a free-standing (001) film of 6 cation layers cut from antipolar orthorhombic (Pbca) ZrO2 (indexed on a 10.1 × 5.3 × 5.1 Å cell, with 2 × (O replaced by NH) on each face per 53 Å² cell) was studied in one-shot HSE06 on r2SCAN+rVV10 orbitals and geometries (remark: this method missed its lab check; sensitive to the arrangement of H; the k-mesh can miss a band edge), where its ionisation energy (from the bulk band edge, mean of both faces) equals 7.83 eV.
an unsupported 6-cation-layer HfO2 (010) slab cleaved from the centrosymmetric orthorhombic Pbcn phase (orientation given for a 4.9 × 5.7 × 5.2 Å bulk cell, each surface carrying 1 adsorbed H2O per 25 Å²) was studied in r2SCAN+rVV10 (remark: not checked against measurements; it may have no barrier to the lower form; sensitive to the arrangement of H; only metastable; the k-mesh can miss a band edge), where its ionisation energy (mean of both faces) equals 7.10 eV, its electron affinity (mean of both faces) equals 1.89 eV and its calculated band gap (counting any surface states) equals 5.21 eV.
Within one-shot HSE06 on r2SCAN+rVV10 orbitals and geometries, an unsupported 6-cation-layer ZrO2 (-111) slab cleaved from the monoclinic P21/c phase (no surface passivation, Ca incorporated on Zr sites of the uppermost cation layer, 1 per 44 Å² cell along with 1 oxygen vacancy) (remark: not checked against measurements; the k-mesh can miss a band edge) is found to have an ionisation energy (face near the dopants) of 6.76 eV, an ionisation energy (far face) of 7.59 eV, an electron affinity (face near the dopants) of 1.68 eV, an electron affinity (far face) of 2.51 eV and a calculated band gap (counting any surface states) of 5.08 eV.
Within r2SCAN+rVV10, the 4-cation-layer brookite TiO2(111) slab in vacuum (orientation given for a 9.2 × 5.4 × 5.1 Å bulk cell, each surface carrying 4 adsorbed H2O per 74 Å²) (remark: the same calculation in HSE06 missed its lab check; sensitive to the arrangement of H; the k-mesh can miss a band edge) is found to have an ionisation energy (from the bulk band edge, mean of both faces) of 6.69 eV.
a vacuum-separated Hf0.5Zr0.5O2 (101) slab containing 8 cation planes and constructed from the non-centrosymmetric orthorhombic structure (space group Pca2_1) (pristine surfaces, applied biaxial strain -3%, c-axis polarization, Hf and Zr occupying alternate cation planes) was studied in r2SCAN+rVV10 (remark: not checked against measurements; it may have no barrier to the lower form; only metastable; the k-mesh can miss a band edge), where its ionisation energy (polarization's positive face) equals 4.34 eV, its ionisation energy (polarization's negative face) equals 6.84 eV, its electron affinity (polarization's positive face) equals 1.72 eV, its electron affinity (polarization's negative face) equals 4.22 eV and its calculated band gap (counting any surface states) equals 2.62 eV.
a 6-cation-layer (0001) free-standing slab of La2O3 in the hexagonal P-3m1 phase (indexed on a 3.9 × 3.9 × 6.1 Å cell, 2×2 cell, bare, doped with 2 N for O and 1 O vacancy per 53 Å² cell, dopants in the second cation layer) was studied in r2SCAN+rVV10 (remark: not checked against measurements; the k-mesh can miss a band edge), where its ionisation energy (face near the dopants) equals 3.91 eV, its ionisation energy (far face) equals 4.38 eV, its electron affinity (face near the dopants) equals 1.95 eV, its electron affinity (far face) equals 2.43 eV and its calculated band gap (counting any surface states) equals 1.95 eV.
Within one-shot HSE06 on r2SCAN+rVV10 orbitals and geometries, a slab model of the tetragonal HfO2 (101) surface (P42/nmc, free-standing, 6 cation layers) (indexed on a 3.6 × 3.6 × 5.2 Å cell, with 2 H2O taken up on each face, doped with 1 La for Hf and 1 interstitial H per 45 Å² cell, dopants in the second cation layer at the face with the lower vacuum level before doping) (remark: not checked against measurements; the doped film is only metastable; sensitive to the arrangement of H; the k-mesh can miss a band edge) is found to have an ionisation energy (face with the higher vacuum level before doping) of 7.72 eV, an ionisation energy (face with the lower vacuum level before doping) of 6.78 eV, an electron affinity (face with the higher vacuum level before doping) of 2.06 eV, an electron affinity (face with the lower vacuum level before doping) of 1.12 eV and a calculated band gap (counting any surface states) of 5.66 eV.
a vacuum-separated ZrO2 (010) slab containing 6 cation planes and constructed from the non-centrosymmetric orthorhombic structure (space group Pca2_1) (strontium substituted for zirconium in the outermost cation layer, 1 Sr and 1 oxygen vacancy per 54 Å² (2×1) cell, bare surfaces, polar axis along c) was studied in r2SCAN+rVV10 (remark: not checked against measurements; the k-mesh can miss a band edge), where its ionisation energy (face near the dopants) equals 6.60 eV, its ionisation energy (far face) equals 8.00 eV, its electron affinity (face near the dopants) equals 2.58 eV, its electron affinity (far face) equals 3.98 eV and its calculated band gap (counting any surface states) equals 4.02 eV.
Within one-shot HSE06 on r2SCAN+rVV10 orbitals and geometries, free-standing wz-ZnO(0001) (bulk space group P6_3mc, thickness of 6 cation layers) (2×2 in-plane cell, positive termination decorated with Cl⁻ and negative termination with H⁺, 4 of each per 36 Å²) (remark: not checked against measurements; some molecules are loosely bound and turn easily; sensitive to the arrangement of H; the k-mesh can miss a band edge) is found to have an ionisation energy (polarization's positive face) of 7.64 eV, an ionisation energy (polarization's negative face) of 4.50 eV, an electron affinity (polarization's positive face) of 5.37 eV, an electron affinity (polarization's negative face) of 2.23 eV and a calculated band gap (counting any surface states) of 2.27 eV.
Within one-shot HSE06 on r2SCAN+rVV10 orbitals and geometries, an unsupported 6-cation-layer Hf0.5Zr0.5O2 (001) slab cleaved from the monoclinic P21/c phase (Hf–Zr plane-alternated film, 2×1 periodicity, bare, 2 Dy_Hf and 1 V_O per cell of area 53 Å², dopants in the middle layers) (remark: not checked against measurements; the k-mesh can miss a band edge; 4f levels left out) is found to have an ionisation energy (face with the higher vacuum level before doping) of 7.97 eV, an ionisation energy (face with the lower vacuum level before doping) of 8.13 eV, an electron affinity (face with the higher vacuum level before doping) of 3.49 eV, an electron affinity (face with the lower vacuum level before doping) of 3.65 eV and a calculated band gap (counting any surface states) of 4.48 eV.